{"formula": "Cs2Al2Sb2O7", "sg": "P-3m1", "xc": "DFT-r2SCAN", "size of the Al NMR quadrupolar coupling CQ [MHz]": 3.32, "frequency of the uppermost Al NQR line [MHz]": 0.996, "antimony electric field gradient (Vzz) [×10²¹ V/m²]": -32.7, "(Vxx − Vyy)/Vzz at the Sb site": 0.00, "size of the Sb NMR quadrupolar coupling CQ [MHz]": 430, "frequency of the uppermost Sb NQR line [MHz]": 129}
{"formula": "CaCoSn2", "sg": "Cmcm", "xc": "DFT-r2SCAN", "magnitude of the Co spin magnetic moment with spin-orbit coupling [Bohr magnetons]": 0.66}